DFT results

Within transition-state theory on r²SCAN+rVV10 (no better than guessing on published processes), the initial uptake of MoCl5 after the inhibitor (dimethylamino)trimethylsilane (100 Pa; a full layer wherever it stays) on bare Mo(110) versus bare amorphous HfO2 (precursor partial pressure 10 Pa) (remark: this method missed its lab check on sticking probabilities; first steps on ideal surfaces, not a film's selectivity; one patch of a glass that a learned potential made; this approach missed its lab check on selectivity; uptake on Mo(110) may be too high; uptake on bare HfO2 may be too high) is found to have a log10 of the uptake rate on Mo(110) over that on bare HfO2 (250 °C) of 0.0, a log10 of the uptake rate on Mo(110) over that on bare HfO2 (400 °C) of 0.0 and a log10 of the uptake rate on Mo(110) over that on bare HfO2 (550 °C) of 0.0.